Computed values

| Crystal | Case | Functional | Remark | Result |
|---|---|---|---|---|
| bare TiN(100) | reaction ZrCp(NMe2)3 → Zr(C5H5)(NMe2)2* + NMe2* (ZrCp(NMe2)3 = (cyclopentadienyl)tris(dimethylamido)zirconium), 1.16 nm² cell | RPBE//r²SCAN+rVV10 | r2SCAN+rVV10 missed its lab check on barriers; a higher saddle may lie on the way; a structure isn't fully relaxed; crowded by its periodic images | activation energy from the adsorbed state 0.85 eV; apparent barrier (transition state vs. separated reactants) 2.29 eV |
| clean ruthenium (0001) surface | reaction Rh(acac)3 → C15H20O6Rh* + H* (by C-H scission; Rh(acac)3 = tris(acetylacetonato)rhodium), A = 1.57 nm², P = 10 Pa | transition-state theory on rev-vdW-DF2//r²SCAN+rVV10 | this method missed its lab check on sticking probabilities; assumes that the H is carried off; crowded by its periodic images; the adsorbed molecule has a nearly broken bond; with estimated vibrations | lg(r_net / s⁻¹) per site, competing pathways excluded, T = 150 °C 3.1; lg(r_net / s⁻¹) per site, competing pathways excluded, T = 250 °C 4.0; lg(r_net / s⁻¹) per site, competing pathways excluded, T = 350 °C 4.0; lg(r_net / s⁻¹) per site, competing pathways excluded, T = 450 °C 4.0 |
| amorphous HfO2 (6.7 OH per nm²) after chemisorption of Ru(C6H6)(chd) as O-Ru(C6H6)(chd·H)* at O-H* sites, with no ligand released | reaction Ru(C6H6)(chd·H)* + H2 → RuH(C6H6)* + chd·H2, 1.19 nm² of surface per supercell | ωB97M-V//r²SCAN+rVV10 | not checked against measurements; one patch of a glass that a learned potential made | overall reaction energy, separated reactants to separated products (annealed surface) -0.31 eV |
| clean tungsten (110) surface | reaction Si(OH)(OtBu)3 → Si(OH)(OtBu)2* + OtBu* (Si(OH)(OtBu)3 = tris(tert-butoxy)(hydroxy)silane) at a full inhibitor layer of aniline (bound by aniline → C6H6N* + ½ H2; 2.7 per nm²), less one molecule per cell,, 1.48 nm² of surface per supercell | r²SCAN+rVV10 | - | reacting Si–O bond distance at the saddle point 2.38 Å; reacting Si–W bond distance at the saddle point 2.71 Å; reacting O–W bond distance at the saddle point 2.03 Å |
| clean copper (111) surface | reaction Ru(PhEt)(Et-chd) → Ru(Et-chd)* + PhEt* (Ru(PhEt)(Et-chd) = (1-ethyl-1,4-cyclohexadiene)(ethylbenzene)ruthenium) at a full inhibitor layer of aniline (bound by aniline → C6H6N* + ½ H2; 5.4 per nm²), 1.48 nm² of surface per supercell | optB88-vdW//r²SCAN+rVV10 | not checked against measurements; a surface atom is drawn up, over an unknown barrier | ΔE, separated reactants → adsorbed products 1.16 eV |
| amorphous SiO2 with 4.1 OH per nm² | reaction O-H* + MoCl5 → O-MoCl4* + HCl at a full inhibitor layer of benzoic acid (bound by PhCOOH + OH* → C7H5O2* + H2O; 3.4 per nm²), 1.45 nm² cell | r²SCAN+rVV10 | not checked against measurements; one patch of a glass that a learned potential made; the slab has a lower form | ΔE, separated reactants → adsorbed products 0.49 eV; E(separated products) − E(separated reactants) 0.89 eV |
| bare WC(0001), ending in W | tetrakis(dimethylamido)hafnium adsorbed on a full inhibitor layer of (dimethylamino)trimethylsilane (bound by SiMe3(NMe2) → SiC4H12N* + CH3*; 1.1 per nm²), 0.88 nm² cell | rev-vdW-DF2//r²SCAN+rVV10 | not checked against measurements | adsorption energy of the intact molecule, negative when bound -0.88 eV |